Computed values

* LaMg2NbN4 [Pnma, orthorhombic]: r2SCAN net moment 0.0 μB per atom
* LaAlTeO6 [P312, trigonal], temperature: 300: r2SCAN lattice thermal conductivity in its best direction at 300 K by the Boltzmann equation in r2SCAN 8.82 W/(m K), mean lattice thermal conductivity with one isotope of each element at 300 K by the Boltzmann equation in r2SCAN 8.34 W/(m K), share of the heat-carrying phonons' scattering that is by four-phonon collisions at 300 K by the Boltzmann equation in r2SCAN 3.9 %, free path beyond which half of the heat is carried at 300 K by the Boltzmann equation in r2SCAN 29.6 nm, lattice thermal conductivity along a at 300 K by the Boltzmann equation in r2SCAN 8.82 W/(m K), lattice thermal conductivity along b at 300 K by the Boltzmann equation in r2SCAN 8.82 W/(m K)